DFT results

Compound  System  Functional  Remark  Electronic reaction energy [eV]  Reaction free energy with each gas at 1 bar (200 °C) [eV]  Reaction free energy with each gas at 1 bar (300 °C) [eV]  Reaction free energy with each gas at 1 bar (400 °C) [eV]
reaction Ni(iPr-dad)2(g) + 25/2 O2(g) → Ni(s) + 12 CO2(g) + 4 HCN(g) + 13 H2(g) + H2O(g)  iPr-dad: 1,4-diisopropyl-1,4-diazabutadiene  r2SCAN+rVV10//rev-vdW-DF2  this method missed its lab check, putting depositions too far uphill  -37.74  -50.68  -52.84  -55.04